Computed values

| formula | symmetry | system | functional | remark | result |
|---|---|---|---|---|---|
| the gas-phase oxidative addition Ni(PF3)3 + HCl → NiHCl(PF3)3 | - | - | transition-state theory with Eckart tunneling on ωB97M-V//ωB97X-D3(BJ) | this method missed its lab check on rates; may be far slower at low pressure | high-pressure-limit log₁₀(reaction efficiency per collision) at 100 °C -5.9; high-pressure-limit log₁₀(reaction efficiency per collision) at 200 °C -5.6; high-pressure-limit log₁₀(reaction efficiency per collision) at 300 °C -5.3; high-pressure-limit log₁₀(reaction efficiency per collision) at 400 °C -5.1 |
| β-Si3N4(0001) with 6.0 NH2 and 6.0 NH per nm² | - | band of the bend of NH bonded to two Si (one mode per cell) at the reacting site after the step N-MoF5* + NH3 → N-MoF4(NH2)* + HF (earlier: MoF6 binds at N-H and loses F as HF; one surface proton had also moved), 1.5 nm² cell | PBEsol | such values missed their lab check in r2SCAN+rVV10; the product may have lower forms | harmonic frequency 1128 1/cm |
| Si(111) with a monolayer of H (one on each outermost Si atom) | - | etch step (*Si)GeHF2 + HCl(g) → *SiH + GeHClF2(g) (HCl breaking the last Ge-Si back bond), supercell cross-section 1.15 nm² | r2SCAN+rVV10 | this method missed its lab check on barriers | E(TS) − E(adsorbed reactants) 1.65 eV; relative TS energy (separated reactants = 0) 1.38 eV; reverse barrier from the adsorbed products 1.73 eV |
| electron-attachment-induced fragmentation of vapor-phase Ga(O)H into GaH⁻ and neutral O | - | - | B2GP-PLYP-D3(BJ)//ωB97X-D3(BJ) | not checked against measurements | 0 K thermochemical threshold energy 4.38 eV |
| MFM capacitor at V = 0 (film: Pca21 Hf$_{0.5}$Zr$_{0.5}$O$_2$ (001), both electrodes: Mo (110)) | - | 8 cation planes thick, ordered alloy, bcc Mo strained to fit the film, abrupt single-domain model, polarization counted from cubic fluorite, with 1/2 F added for each outermost cation at its top interface, polarized toward the top interface, at the interface that the polarization points toward | r2SCAN+rVV10 | not checked against measurements | surface density of contacts between the film's O and the electrode's Mo 13.9 per nm²; shortest distance from a film oxygen atom to an electrode molybdenum atom 2.10 Å; mean interfacial bond length between film O and electrode Mo 2.20 Å; surface density of contacts between the film's Zr and the electrode's Mo 15.1 per nm²; shortest distance from a film zirconium atom to an electrode molybdenum atom 2.89 Å; mean interfacial bond length between film Zr and electrode Mo 3.39 Å |
| InGaZnO$_4$ in the amorphous state | - | Ga atom (bonded to 5 O; to 4 O without the defect; 2.41 Å from the defect) at interstitial H (charge +1; as a hydroxyl; nearest metals Ga at 2.4 Å, In at 2.6 Å, Ga at 2.8 Å, Ga at 2.9 Å and Zn at 3.0 Å) | LAK on r2SCAN geometries | such values missed their lab check; a learned potential made the glass; includes a lasting rearrangement of the glass | ⁷¹Ga QCC (C_Q) 22.4 MHz |
| AuGa | Pnma | r2SCAN structure, axes b < a < c | LAK + Boltzmann transport with a constant mean free path | not checked against measurements | three-axis-averaged transverse orbital Δρ/ρ(0) at Bℓ = 100 T nm (ℓ the mean free path) 1.9 %; three-axis-averaged transverse orbital Δρ/ρ(0) at Bℓ = 1000 T nm (ℓ the mean free path) 43 %; longitudinal orbital magnetoresistance Δρ/ρ at Bℓ = 100 T nm, averaged over three axes 0.82 %; longitudinal orbital magnetoresistance Δρ/ρ at Bℓ = 1000 T nm, averaged over three axes 16 % |
| pristine C54 TiSi$_2$(001) | - | F atom (bonded to W, and to Ti of the surface; F-W 2.12 Å, F-surface Ti 2.05 Å; one of 2 alike) of intact adsorbed WF6, coverage = 0.64/nm2 | r2SCAN on r2SCAN+rVV10 geometries | the thin slab distorts; the surface is metastable, as it has a lower form; at best metastable, as a reacted form is lower | ground-state QTAIM charge of F -0.70 e; Bader charge of F with the core hole (hole charge included) -0.04 e; change in adsorbate Bader electron population from the ground state to the core-hole state (overestimates electron transfer) 0.56 |
| interstitial B at the coincidence interface of Al-terminated θ-CuAl2(001) with two sheets of graphene | - | solute density one per 1.08 nm², 3:20 coincidence cell, 15° rotation, graphene strained by 3.5% and -0.4% | RPBE+D4 | not checked against measurements; an idealized interface, with no sites tried inside the graphene | most negative segregation energy from an interstitial site in bulk CuAl$_2$ (negative if segregation is favoured) 0.06 eV |
| polar orthorhombic (Pca21) HfO$_2$ with Lu on 6.25% of the cation sites and compensating vacancies on 1.56% of the O sites | - | biaxially strained (0%) (001) film, one Hf$_{30}$Lu$_2$O$_{63}$ special quasi-random supercell, monodomain state, direction 1 the long axis and direction 3 the polar axis, with P measured from fluorite | r2SCAN+rVV10 | not checked against measurements | stiffness matrix element C11 394 GPa; stiffness matrix element C22 402 GPa; stiffness matrix element C33 398 GPa; stiffness matrix element C23 132 GPa; stiffness matrix element C13 120 GPa; stiffness matrix element C12 155 GPa |
| ScF3(100) at its fivefold site | - | reaction Sc* + 3 F* + 3 CH3OH(g) → Sc vacancy + Sc(OCH3)3(g) + 3 HF(g) at a top Sc atom (originally bonded to 5 F), 1.62 nm² cell | r2SCAN+rVV10 | this method missed its lab check on which materials etch; the vacancy's form may be peculiar to r2SCAN+rVV10 | ΔE$_{rxn}$ per atom removed (overall reaction) 7.03 eV |
| CF3CH2OH adsorbed on hydroxylated α-Al2O3(0001), with 15.3 bridging OH per nm² | - | coverage 0.73 per nm², intact | r2SCAN+rVV10 | - | surface deformation energy 0.08 eV; adsorbate strain energy (distortion/interaction analysis) 0.06 eV; interaction energy between the deformed adsorbate and the deformed surface -1.04 eV; adsorption energy contribution from nonlocal vdW correlation -0.24 eV |
| a-SiO$_2$ (4.1 OH/nm²) | - | Mo(CO)6 adsorbed on a full inhibitor layer of (dimethylamino)trimethylsilane (bound by SiMe3(NMe2) + H* → SiC3H9* + C2H7N; 2.8 per nm²), less one molecule per cell,, at a gas pressure of 10 Pa, in a 1.45 nm² simulation cell | transition-state theory on rev-vdW-DF2//r2SCAN+rVV10 | not checked against measurements; one patch of a glass that a learned potential made; the slab has a lower form; with estimated vibrations | log10 of the equilibrium fractional coverage by the intact molecule at 250 °C, ignoring reactions -8.5 |
| amorphous phase of In-Ga-Zn-O with 1:3:6 cation stoichiometry | - | O atom (bonded to 1 Ga and 3 Zn; 3.78 Å from the defect) at interstitial H (charge +1; as a hydroxyl; nearest metals Zn at 2.4 Å, Ga at 2.4 Å, Ga at 2.5 Å, Ga at 2.5 Å and Zn at 2.6 Å) | r2SCAN | not checked against measurements; a learned potential made the glass; includes a lasting rearrangement of the glass; without the cell's charged background, about 0.2 eV higher per unit of positive charge; with the core hole its sign may differ | initial-state O 1s binding energy relative to the average for oxygen in the defect-free film -0.20 eV; initial-state O 1s core-level binding energy shift relative to the same atom in the defect-free structure 0.23 eV |
| C | Fd-3m | Nb on C's site, in its lowest form at each charge | r2SCAN | - | relaxation volume in charge state +1 with the Fermi level at the valence band maximum 14.9 Å^3; relaxation volume ΔV$_{rel}$ of the +1 charge state, Fermi energy at the conduction band edge 15.7 Å^3; strain derivative of the defect formation energy, dE_f/dε, for biaxial tension in the (001) plane, q = +1, E$_F$ at the VBM -750 meV/%; rate of change of the formation energy with uniaxial-stress tensile strain along [110], q = +1, Fermi energy at the valence band edge, lowest value over orientations -485 meV/%; strain coefficient of the formation energy (tension positive) for uniaxial loading along [110] with free lateral relaxation, most positive over orientations, charge +1, Fermi level at E$_V$ -255 meV/% |
| CH$_3$CHCH$_2$(a) → CH$_3$CCH$_2$(a) + H(a) on the Cu(111) facet | - | - | harmonic transition-state theory on optB88-vdW//rev-vdW-DF2 | the same calculation in rev-vdW-DF2 missed its lab check on barriers | log10 of the forward rate coefficient in s⁻¹ at 200 °C -0.8; log10 of the forward rate coefficient in s⁻¹ at 300 °C 1.6; log10 of the forward rate coefficient in s⁻¹ at 400 °C 3.3; log10 of the reverse rate coefficient in s⁻¹ per surface site at 300 °C, for unit coverages of the reacting species 8.6; log10 of the reactive sticking coefficient at 300 °C -10.9 |
| amorphous In-Ga-Zn oxide (In:Ga:Zn = 3:1:1) | - | O atom (bonded to 1 In and 2 Ga at 1.83 to 2.21 Å), defect-free, quenched sample 3 | r2SCAN with semicore states | such values missed their lab check; a learned potential made the glass | oxygen-17 quadrupolar coupling C_Q 4.94 MHz |
| amorphous In-Ga-Zn oxide (In:Ga:Zn = 5:1:3) | - | O atom (bonded to 3 In; 2.59 Å from the defect) at interstitial H (charge -1; as H on metal; nearest metals In at 1.8 Å, Zn at 1.9 Å, In at 2.7 Å, Zn at 2.8 Å and Zn at 3.6 Å) | r2SCAN | such values missed their lab check; a learned potential made the glass; usually not the lowest form at this charge | oxygen-17 quadrupolar coupling C_Q 4.90 MHz; η$_Q$ 0.73 |
| monoclinic (P21/c) ZrO2 with Ge on 6.25% of the cation sites, with the dopants filling adjacent cation planes in turn, normal to the polar phase's b axis | - | stress-free, Zr30Ge2O64 cell | HSE06 | not checked against measurements | calculated bandgap (counting any defect levels) 5.34 eV |
| Co_3 cluster adsorbed on Ir(111) | - | lowest total energy among the structures sampled, no cluster-surface reaction | r2SCAN+rVV10 | this method missed its lab check | E$_b$/n relative to isolated adatoms (positive = attractive) 0.23 eV; energy cost of splitting off one atom as an isolated adatom 0.59 eV; binding energy per atom relative to free atoms (positive = bound) 4.31 eV |
| a free-standing (011) film of 4 cation layers cut from monoclinic (P21/c) ZrO2 | - | bare | r2SCAN+rVV10 | not checked against measurements; the k-mesh can miss a band edge | depth of the bulk conduction band minimum below the mean vacuum level of the two faces 2.18 eV |
| short-circuited Pt(001)/PbZr$_{0.5}$Ti$_{0.5}$O$_3$(001)/Pt(001) capacitor with a tetragonal P4mm film | - | 17 cation planes thick, ending in PbO, ordered alloy, fcc Pt strained to fit the film, abrupt single-domain model | RPBE on r2SCAN+rVV10 geometries | the same calculation in r2SCAN+rVV10 missed its lab check; includes any change in the interface's bonding | n-type Schottky barrier for P away from the electrode relative to P toward it 0.46 eV |
| otherwise hydrogen-terminated GaN(0001) surface with one substitutional silicon atom on the nearest same-sublattice top-layer site not bonded to the reaction site | - | reaction NH2* + H* → NH3(g) (recombinative desorption) at two neighbouring top atoms (Ga-NH2 and Ga-H), three-quarters of the surface atoms H-terminated, A = 1.05 nm² per cell | RPBE//r2SCAN+rVV10 | not checked against measurements; the surface rearranged as it relaxed | energy of reaction to the separated products 1.97 eV; surface reaction energy excluding product desorption 1.06 eV; desorption energy of the gas-phase product 0.91 eV |
| the reaction CNC(CH3)NC* → CNC(CH2)NC* + H* on Rh(111) precovered with 9.9 O per nm² | - | 1.01 nm² cell | r2SCAN+rVV10//rev-vdW-DF2 | the same calculation in rev-vdW-DF2 missed its lab check on clean surfaces' barriers; the layer rearranges into a higher form than its reference, and a lower one may exist; the search may have missed a lower arrangement of the layer; the slab's lower magnetic state isn't used | activation energy from the adsorbed reactant 2.33 eV; E$_a$ of the reverse step, with the products adsorbed apart as the reference 1.08 eV; E$_{TS}$(covered) − E$_{TS}$(clean), both relative to the gas phase 2.54 eV |